{"formula": "bare siloxane-terminated α-quartz SiO2(0001)", "case": "reaction SiH2(NEt2)2 → SiH2(NEt2)* + NEt2* (dissociative adsorption), slab area 1.44 nm² per cell", "xc": "r2SCAN+rVV10", "remark": "one edge is a state of the slab's back", "highest occupied level of the slab (before the step, relative to vacuum) [eV]": -8.78, "lowest unoccupied level of the slab (before the step, relative to vacuum) [eV]": -2.26}
{"formula": "(2×1)-reconstructed Si(100) surface with each dimer atom capped by a single F", "case": "etch step (*Si)2(*SiF)SiF + ClF(g) → (*Si)2SiF2 + *SiClF (ClF breaking the Si-Si dimer bond), supercell cross-section 1.18 nm²", "xc": "r2SCAN+rVV10", "remark": "its k-points omit Γ, so the gap may be too wide", "highest occupied level of the slab (before the step, relative to vacuum) [eV]": -6.77, "lowest unoccupied level of the slab (before the step, relative to vacuum) [eV]": -5.34}